According to DFT-PBEsol, V5WC3 (P3m1) has a near-Fermi-level density of states (DOS, window half-width ≈ 0.2 eV) of 0.529 states/eV per atom, a shear modulus (VRH average) of 132.6 GPa, a VRH-averaged elastic modulus E of 338.3 GPa, a C11 of 494.9 GPa, a C12 of 133.3 GPa and a C13 of 133.9 GPa.
At the r²SCAN+SOC level, AuPd4 (I4/mmm) shows a near-Fermi-level density of states (DOS, window half-width ≈ 0.2 eV) of 1.186 states/eV per atom.
At the DFT-PBEsol level, IrIn6 (P4/mmm) (at 1 GPa) (remark: doubtful) shows a near-Fermi-level density of states (DOS, window half-width ≈ 0.2 eV) of 0.459 states/eV per atom.
According to WC, Y2CuAl (P4/mmm) has a near-Fermi-level density of states (DOS, window half-width ≈ 0.2 eV) of 0.739 states/eV per atom and an average Fermi velocity of 3.164 10⁵ m/s.
At the DFT-HSE06 level, Hf5Ni3 (P4/mmm) shows a near-Fermi-level density of states (DOS, window half-width ≈ 0.2 eV) of 0.576 states/eV per atom.
According to HISS, Nb3W2Mo (P2/m) has a near-Fermi-level density of states (DOS, window half-width ≈ 0.2 eV) of 0.622 states/eV per atom.
According to DFT (LDA), Zr2CoSi2 (C2/m) (+0.8% uniaxial strain along [010]) has a near-Fermi-level density of states (DOS, window half-width ≈ 0.2 eV) of 0.724 states/eV per atom.
At the HISS level, trigonal barium disilicide shows a near-Fermi-level density of states (DOS, window half-width ≈ 0.2 eV) of 0.168 states/eV per atom and an average Fermi velocity of 6.580 10⁵ m/s.
According to DFT (LDA), Ti2PtN (R-3m) has a near-Fermi-level density of states (DOS, window half-width ≈ 0.2 eV) of 0.598 states/eV per atom and an average Fermi velocity of 3.338 10⁵ m/s.
At the DFT-PBEsol level, Nb6GePt (Pm-3) (remark: doubtful: the average over energy may be far from the value at the Fermi level itself, and can even change the other way) shows a near-Fermi-level density of states (DOS, window half-width ≈ 0.2 eV) of 1.496 states/eV per atom.
According to HISS, TaCrSiC3 (P3m1) has a near-Fermi-level density of states (DOS, window half-width ≈ 0.2 eV) of 0.135 states/eV per atom, a spin polarisation in the vicinity of the Fermi level of 32.45 % and a largest atomic spin magnetic moment of 2.563 μ_B.
At the AM05+SOC level, NbTaS3Te (P3m1) (on the lattice of NbVS3Te) shows a near-Fermi-level density of states (DOS, window half-width ≈ 0.2 eV) of 0.928 states/eV per atom.
At the LAK level, Lu3Zr2N4 (P-3m1) shows a near-Fermi-level density of states (DOS, window half-width ≈ 0.2 eV) of 0.391 states/eV per atom.
According to DFT-HSE06, Fe2Zn3 (P-3m1) has a near-Fermi-level density of states (DOS, window half-width ≈ 0.2 eV) of 0.382 states/eV per atom, a spin polarisation in the vicinity of the Fermi level of -18.91 % and a largest atomic spin magnetic moment of 2.982 μ_B.
According to DFT-PBEsol, SrZrPd2 (P4/mmm) has a near-Fermi-level density of states (DOS, window half-width ≈ 0.2 eV) of 0.653 states/eV per atom.
At the DFT-PBEsol level, TiAl7 (Fm-3m) shows a near-Fermi-level density of states (DOS, window half-width ≈ 0.2 eV) of 0.655 states/eV per atom, a shear modulus (VRH average) of 36.96 GPa, a VRH-averaged elastic modulus E of 98.21 GPa, a C11 of 139.0 GPa, a C12 of 73.70 GPa and a C44 of 40.14 GPa.
According to rev-vdW-DF2+U, LaInAlGe2 (P3m1) has a near-Fermi-level density of states (DOS, window half-width ≈ 0.2 eV) of 0.383 states/eV per atom.
According to vdW-DF-cx, Ta5Al (Cmmm) has a near-Fermi-level density of states (DOS, window half-width ≈ 0.2 eV) of 0.923 states/eV per atom.
At the rev-vdW-DF2 level, NiAuSn (I4/mmm) shows a near-Fermi-level density of states (DOS, window half-width ≈ 0.2 eV) of 0.664 states/eV per atom.
At the DFT-PBEsol level, CaZn2In (Fm-3m) shows a near-Fermi-level density of states (DOS, window half-width ≈ 0.2 eV) of 0.317 states/eV per atom, a shear modulus (VRH average) of 25.27 GPa, a VRH-averaged elastic modulus E of 65.21 GPa, a C11 of 74.92 GPa, a C12 of 40.31 GPa and a C44 of 32.57 GPa.
According to AM05, Y4ZrAl5 (P4/mmm) has a near-Fermi-level density of states (DOS, window half-width ≈ 0.2 eV) of 0.580 states/eV per atom.
According to DFT-HSE06, RhPd (P-3m1) has a near-Fermi-level density of states (DOS, window half-width ≈ 0.2 eV) of 0.969 states/eV per atom and an average Fermi velocity of 4.088 10⁵ m/s.
According to DFT (LDA), Ti4GaSn (P-6m2) has a near-Fermi-level density of states (DOS, window half-width ≈ 0.2 eV) of 1.065 states/eV per atom.
At the DFT-PBEsol level, Sc2NbZn (P4/mmm) (-3.6% biaxial strain in the (100) plane, other dimensions held) shows a near-Fermi-level density of states (DOS, window half-width ≈ 0.2 eV) of 0.856 states/eV per atom, an average Fermi velocity of 3.065 10⁵ m/s, a strain-induced change in total energy of 35.81 meV atom⁻¹ and a mean in-plane normal stress in the tension-positive convention of -9.096 GPa.